Simulation summary

PET-MAD, by classical dynamics at 300 K predicts that NiP3 (space group Im-3) (temperature: 1200) has a linear CTE at room temperature (MD, universal potential) of 10.4 ×10⁻⁶ K⁻¹.
PET-MAD, by classical dynamics at 300 K gives Ni<sub>2</sub>RhSi<sub>6</sub> (space group Immm) (temperature: 1200) a linear CTE at room temperature (MD, universal potential) of 11.6 ×10⁻⁶ K⁻¹.
PET-MAD, by classical dynamics at 300 K predicts that Pt<sub>3</sub>InSn<sub>5</sub> (space group Imm2) (temperature: 1200) has a linear CTE at room temperature (MD, universal potential) of 13.0 ×10⁻⁶ K⁻¹.
PET-MAD, by classical dynamics at 300 K predicts that Lu<sub>6</sub>Os<sub>6</sub>Ga<sub>16</sub>Si (space group Fm-3m) (temperature: 1200) has a linear CTE at room temperature (MD, universal potential) of 12.1 ×10⁻⁶ K⁻¹.
PET-MAD, by classical dynamics at 300 K gives HfCu<sub>2</sub>Si<sub>2</sub> (space group I4/mmm) (temperature: 1600) a linear CTE at room temperature (MD, universal potential) of 13.0 ×10⁻⁶ K⁻¹.
PET-MAD, by classical dynamics at 300 K gives LiAu14Zn10In3 (space group P1) (temperature: 600) a linear CTE at room temperature (MD, universal potential) of 30.0 ×10⁻⁶ K⁻¹.
PET-MAD, by classical dynamics at 300 K gives SrCaLaCu<sub>2</sub>ZnSi<sub>3</sub> (space group Ama2) (temperature: 1200) a linear CTE at room temperature (MD, universal potential) of 13.0 ×10⁻⁶ K⁻¹.
PET-MAD, by classical dynamics at 300 K predicts that Lu<sub>27</sub>In<sub>7</sub>ZrN<sub>35</sub> (space group R3) (temperature: 1600) has a linear CTE at room temperature (MD, universal potential) of 9.7 ×10⁻⁶ K⁻¹.
PET-MAD, by classical dynamics at 300 K gives BeAl<sub>2</sub>SnAs<sub>4</sub> (space group I-4) (temperature: 1200) a linear CTE at room temperature (MD, universal potential) of 7.1 ×10⁻⁶ K⁻¹.
PET-MAD, by classical dynamics at 300 K predicts that LaW<sub>4</sub>Mo<sub>2</sub>N<sub>9</sub> (space group Amm2) (temperature: 1600) has a linear CTE at room temperature (MD, universal potential) of 5.9 ×10⁻⁶ K⁻¹.
PET-MAD, by classical dynamics at 300 K gives RuOsSi<sub>2</sub> (space group Fm-3m) (temperature: 1600) a linear CTE at room temperature (MD, universal potential) of 10.6 ×10⁻⁶ K⁻¹.
PET-MAD, by classical dynamics at 300 K predicts that Ni4Ga3Ge4 (space group R-3m) (temperature: 1200) has a linear CTE at room temperature (MD, universal potential) of 17.2 ×10⁻⁶ K⁻¹.
PET-MAD, by classical dynamics at 300 K predicts that ZrZn<sub>3</sub> (space group P6<sub>3</sub>/mmc) (temperature: 1000) has a linear CTE at room temperature (MD, universal potential) of 14.0 ×10⁻⁶ K⁻¹.
PET-MAD, by classical dynamics at 300 K gives InAl<sub>4</sub>N<sub>5</sub> (space group I-4) (temperature: 1600) a linear CTE at room temperature (MD, universal potential) of 5.9 ×10⁻⁶ K⁻¹.